First-principles data

According to GGA-PBEsol, InAl3Sb4 (Cm, No. 8) (remark: without LO-TO splitting) has an ω_max(Γ) of 313 1/cm.
At the evGW@r2SCAN level, GeH3Cl (chlorogermane) (Cmc21, No. 36) (at p = 1.5 GPa) shows a theoretical direct band gap of 8.590 eV.